Computed values

* rearranged form of fluorinated rutile TiO2(110), with terminal F and bridging F, after replacing 3.5 O per nm² by 2 F each, A = 1.15 nm² per surface cell: r2SCAN+rVV10 (remark: a rebuilt layer, which a real surface needn't reach; sensitive to the slab's thickness) mean Bader charge (added F bonded to 1 Ti) -0.58 e, mean F-Ti bond length (added F bonded to 1 Ti) 1.748 Å
* rearranged, initially bare monoclinic HfO2(001) surface in which 5.7 O atoms per nm² have each been replaced by 2 Br, A = 1.05 nm² per surface cell: r2SCAN+rVV10 (remark: a rebuilt layer, which a real surface needn't reach) mean Bader charge (added Br bonded to 2 Hf) -0.63 e, mean Br-Hf bond length (added Br bonded to 2 Hf) 2.745 Å
* HBr/m-ZrO2(-111) at a coverage of 1.5 HBr per nm², starting from the clean surface, A = 1.33 nm² per surface cell: r2SCAN+rVV10 mean Bader charge (added Br bonded to 1 Zr) -0.70 e, mean Br-Zr bond length (added Br bonded to 1 Zr) 2.764 Å
* bare TaN(100) in the cubic structure following chlorine adsorption, 10.4 × 10¹⁴ cm⁻² Cl added, A = 0.77 nm² per surface cell: r2SCAN+rVV10 (remark: a rebuilt layer, which a real surface needn't reach; r2SCAN+rVV10's magnetism here may be an artefact; the slab may be too thin; the starting surface has a lower form) mean Bader charge (added Cl bonded to 1 Ta) -0.54 e, mean Cl-Ta bond length (added Cl bonded to 1 Ta) 2.306 Å
* Si0.5Ge0.5(100)-(2×1), with one H on each dimer atom, after adsorbing 0.8 HCl per nm², A = 1.23 nm² per surface cell: r2SCAN+rVV10 (remark: a rebuilt layer, which a real surface needn't reach; one random arrangement of the alloy) mean Bader charge (added Cl bonded to 1 Si) -0.79 e, mean Cl-Si bond length (added Cl bonded to 1 Si) 2.082 Å
* bixbyite-type In2O3(111) prehydroxylated with 3.4 OH/nm² in bridge sites, after uptake of 4.5 HCl/nm², A = 1.78 nm² per surface cell: r2SCAN+rVV10 (remark: a rebuilt layer, which a real surface needn't reach) mean Bader charge (added Cl bonded to 1 In) -0.66 e, mean Cl-In bond length (added Cl bonded to 1 In) 2.473 Å
* AlN(10-10), with one NH2 on each top Al and one H on each top N, after adsorbing 6.5 HF per nm², A = 0.93 nm² per surface cell: r2SCAN+rVV10 mean Bader charge (added F bonded to 1 Al) -0.89 e, mean F-Al bond length (added F bonded to 1 Al) 1.685 Å
* rearranged bare (010)-oriented beta-Ga2O3 surface that has adsorbed 10.2 × 10¹⁴ HF molecules/cm², A = 1.37 nm² per surface cell: r2SCAN+rVV10 (remark: a rebuilt layer, which a real surface needn't reach) mean Bader charge (added H bonded to 1 O) 0.65 e, mean H-O bond length (added H bonded to 1 O) 0.982 Å
* initially bare Cu(111), after adsorbing 4.6 F per nm², 0.66 nm² cell: r2SCAN+rVV10 mean Bader charge (added F bonded to 3 Cu, in an fcc hollow) -0.71 e, mean F-Cu bond length (added F bonded to 3 Cu, in an fcc hollow) 2.048 Å
* amorphous Al2O3 with F (rearranged, 1.8 O replaced per nm², 2 F added per O removed), A = 1.11 nm² per surface cell: r2SCAN+rVV10 (remark: a rebuilt layer, which a real surface needn't reach; one patch of a glass that a learned potential made) mean Bader charge (added F bonded to 1 Al) -0.89 e, mean F-Al bond length (added F bonded to 1 Al) 1.670 Å
* hydroxylated MgO(111), with 13.1 bridging OH per nm², after adsorbing 1.1 HF per nm², 0.92 nm² cell: r2SCAN+rVV10 (remark: a rebuilt layer, which a real surface needn't reach) mean Bader charge (added F bonded to 3 Mg) -0.91 e, mean F-Mg bond length (added F bonded to 3 Mg) 2.026 Å
* initially bare Ni(110), after adsorbing 23.6 H per nm², 0.68 nm² cell: r2SCAN+rVV10 (remark: its electronic state is in doubt) mean Bader charge (added H bonded to 2 Ni) -0.20 e, mean H-Ni bond length (added H bonded to 2 Ni) 1.596 Å